Simulation summary

GaMe3 adsorbed on α-cristobalite SiO2(101) with 4.9 Si-CH3 per nm², not dissociated, surface concentration 0.61E14 cm-2 by rev-vdW-DF2//r²SCAN+rVV10 (remark: not checked against measurements) => electronic adsorption energy ΔE_ads, exothermic negative -0.35 eV